DFT results

According to SOGGA, KLiO (space group F-43m) (remark: doubtful) has a m_h* (harmonic average over directions) of 4.005 m_e.
At the PBEsol level, AuCu3In2 (space group Amm2) shows a density of states within about 0.2 eV of the Fermi energy of 0.232 states/eV per atom, an intraband plasma frequency ω_p (isotropic average) of 7.680 eV and an orientationally averaged ρλ figure of merit of 10.25 10⁻¹⁶ Ω m².
According to PET-OMAD-S (machine-learned potential), SnGeSSe (space group R3m) has a B_0 of 46 GPa.
At the HSE06 level, Ba3Hf2O7 (space group I4/mmm) (ε_biax = +0.75% in the (100) plane) shows a calculated band gap of 5.1 eV.